According to transition-state theory on rev-vdW-DF2//r²SCAN+rVV10, the reaction [C6H5N]H* + Ru(EtCp)2 → [C6H5N]Ru(EtCp)* + EtCpH (Ru(EtCp)2 = bis(ethylcyclopentadienyl)ruthenium) at a full inhibitor layer of aniline (bound by aniline + OH* → C6H6N* + H2O; 4.6 per nm²) on hydroxylated monoclinic HfO2(-111) surface with 2.3 terminal and 2.3 bridging OH groups per nm² (at a gas pressure of 10 Pa, in a 1.31 nm² simulation cell) (remark: not checked against measurements; from a constrained structure, not a true saddle; the final products' energy is unknown; with estimated vibrations) has a log10 of the net rate per site in s⁻¹ at 150 °C, ignoring competing reactions of -120.1, a log10 of the net rate per site in s⁻¹ at 250 °C, ignoring competing reactions of -97.4 and a log10 of the net rate per site in s⁻¹ at 350 °C, ignoring competing reactions of -81.9. According to transition-state theory on r²SCAN+rVV10, the reaction Ru(EtCp)2 → C14H17Ru* + H* (by C-H scission, on the surface's metal atoms; Ru(EtCp)2 = bis(ethylcyclopentadienyl)ruthenium) at a full inhibitor layer of p-toluidine (bound by toluidine → C7H8N* + ½ H2; 5.6 per nm²), less one molecule per cell, on bare TiN(100) (1.78 nm² cell, gas at 10 Pa) (remark: not checked against measurements; from a constrained structure, not a true saddle; the final products' energy is unknown; with estimated vibrations) has a log10 of the net rate per site in s⁻¹ at 150 °C, ignoring competing reactions of -41.1, a log10 of the net rate per site in s⁻¹ at 250 °C, ignoring competing reactions of -33.4 and a log10 of the net rate per site in s⁻¹ at 350 °C, ignoring competing reactions of -28.2.